Computed values

HSE06 gives Ba8Cu3Au3Zn2 in Fmm2, no. 42 (Fmm2 atomic arrangement with 25% mixed pairs) (remark: doubtful: it includes the strain energy of another functional's geometry) an energy relative to the Fmm2 ordering with 100% unlike pairs of -1.262 meV/atom.

TM gives BaPdPO6 in P312 a theoretical band gap Eg of 0.00 eV.

HSE06 predicts that MgCdBeZnS4 in I-4, no. 82 has a theoretical minimum direct band gap of 3.643 eV.

PBEsol gives La4CoBiSb in Amm2, no. 38 an average volume per atom of 28.8 Å³/atom.

LDA predicts that carbon tetrabromide in I-42m, no. 121 (3 GPa) has a hole conductivity effective mass (directional harmonic mean) of 0.844 m_0.

HSE06+D3(BJ) gives C6H9FO4 in P2_12_12_1, no. 19 a theoretical band gap Eg of 6.00 eV.

PBEsol gives Cr2MoZn12 in I4/m, no. 87 (at the lattice parameters of Cr2MoAu12) (remark: doubtful: the average over energy may be far from the value at the Fermi level itself, and can even change the other way) an average DOS within approximately ±0.4 eV of the Fermi level of 0.531 states/eV per atom.

r2SCAN gives V2CrSi6 in C222, no. 21 (ε_biax = +2% in the (100) plane) a unit cell dimension a of 4.443 angstrom, a unit-cell parameter b of 7.947 angstrom, a c-axis lattice parameter of 6.427 angstrom, a density of 4.718 g/cm³, an average nearest-neighbor distance of 2.491 angstrom and a distance from silicon to the closest atom in its first coordination shell of 2.482 angstrom.

LDA predicts that Ti2CoCu in I4/mmm, no. 139 has a magnetization M of 0.00 μ_B/atom.

WC predicts that Sr2SnGeP4 in I-4 has an average volume per atom of 25.2 Å³/atom.

MACE-MPA-0 (machine-learned potential) gives V3Co2Pt in P4/mmm, no. 123 a K0 of 199 GPa.

PBEsol predicts that Mn4FePtNi4 in P4/m, no. 83 (remark: doubtful) has an E_MAE (easy axis > 0) of -0.225 meV/atom and a Ku of -2.960 MJ/m³.

rVV10 predicts that C3H12BN in R3m (at 3 GPa) has a hole conductivity effective mass (directional harmonic mean) of 2.520 m_0.

r2SCAN predicts that Cu2CdTiSe2Te2 in Fmm2, no. 42 has an average electron effective mass of 0.80 m_0.

PET-MAD-S 1.6 (machine-learned potential) predicts that LiF2H in R-3m, no. 166 has a formation energy from the elements of -2.46 eV/atom. In the lab, LiF2H (R-3m) shows a formation enthalpy of -945.3 kJ/mol (298 K).

r2SCAN+rVV10 gives C7H10N2O2 in P-1 a theoretical minimum direct band gap of 4.801 eV.